Simulation summary

With HISS, we obtain for Ta$_{3}$CrAl$_{2}$C$_{2}$ (P3m1) a density of states N(E) averaged over approximately E$_{F}$ ± 0.2 eV of 0.248 states/eV per atom, a Hill shear modulus of 137.9 GPa, a Young's modulus (Voigt–Reuss–Hill average) of 340.7 GPa, an elastic modulus C$_{11}$ of 372.1 GPa, an elastic modulus C$_{12}$ of 133.1 GPa and an elastic modulus C$_{13}$ of 141.9 GPa.
With HSE06, we obtain for HfRuGa$_{2}$ (Cmcm) a density of states N(E) averaged over approximately E$_{F}$ ± 0.2 eV of 0.537 states/eV per atom.
With r²SCAN+SOC, we obtain for V7Ir (Im-3m) a density of states N(E) averaged over approximately E$_{F}$ ± 0.2 eV of 1.180 states/eV per atom.
Calculations on Sr$_{2}$PdLi (P4/mmm) with r²SCAN yield a density of states N(E) averaged over approximately E$_{F}$ ± 0.2 eV of 0.649 states/eV per atom and a ⟨v$_{F}$⟩ of 4.940 10⁵ m/s.
With LDA, we obtain for TaNbSe (P4mm) (in the TaNbS lattice) a density of states N(E) averaged over approximately E$_{F}$ ± 0.2 eV of 0.498 states/eV per atom.
Calculations on Ag$_{3}$Cu$_{3}$Sn$_{2}$ (Pmmm) with HSE06 yield a density of states N(E) averaged over approximately E$_{F}$ ± 0.2 eV of 0.225 states/eV per atom.
Calculations on Nb$_{2}$CSe$_{2}$ (R$\bar{3}$m) with r²SCAN+D3(BJ) (remark: doubtful: the average over energy may be far from the value at the Fermi level itself, and can even change the other way) yield a density of states N(E) averaged over approximately E$_{F}$ ± 0.2 eV of 0.217 states/eV per atom.
With LDA, we obtain for Hf3SSeTe4 (P3m1, #156) (+1.6% (0001) biaxial strain) a density of states N(E) averaged over approximately E$_{F}$ ± 0.2 eV of 0.181 states/eV per atom.
Calculations on NaUO4 (R-3m) (+3.6% biaxial strain in the (0001) plane, other dimensions held) with OFR2 yield a density of states N(E) averaged over approximately E$_{F}$ ± 0.2 eV of 0.459 states/eV per atom, an energy difference ΔE with respect to the unstrained lattice of 31.75 meV per atom and an average in-plane stress (tensile positive) of 9.997 GPa.
Calculations on Ti$_{3}$GaC (Pm$\bar{3}$m) ((001) biaxial strain, ε = +3%) with r²SCAN yield a density of states N(E) averaged over approximately E$_{F}$ ± 0.2 eV of 0.670 states/eV per atom, an energy difference ΔE with respect to the unstrained lattice of 28.84 meV per atom and an average in-plane stress (tensile positive) of 10.07 GPa.
Calculations on RuIr$_{4}$Ni (Amm2) with r²SCAN yield a density of states N(E) averaged over approximately E$_{F}$ ± 0.2 eV of 1.252 states/eV per atom.
With PBEsol, we obtain for Pb2MgZnS4 (Pmmm) a density of states N(E) averaged over approximately E$_{F}$ ± 0.2 eV of 0.148 states/eV per atom.